We ran transition-state theory on r2SCAN+rVV10 on an isolated ruthenium adatom on the (100) surface of copper subjected to 1.5% tensile biaxial strain (remark: not checked against measurements; the prefactor is assumed, and may be tenfold off) and found that its rate per path of exchange with a surface atom (25 °C) is 140 s⁻¹, its rate per path of exchange with a surface atom (100 °C) is 18000 s⁻¹, its rate per path of exchange with a surface atom (250 °C) is 4.3e+06 s⁻¹ and its rate per path of exchange with a surface atom (400 °C) is 9.2e+07 s⁻¹.